Computed values

Task: estimate the PBEsol+DMFT at 600 K with U = 7 eV, paramagnetic result for Na₂FeRuO₄ in No. 10 (u: 7.0, double counting: following, kelvin: 600).
Answer: PM-state E_gap (DMFT) 0.6 eV, largest PM-state long-lived site magnetic moment along one axis calculated with DMFT 4.7 μ_B and maximum DMFT instantaneous local moment √⟨m_z²⟩ 4.77 μ_B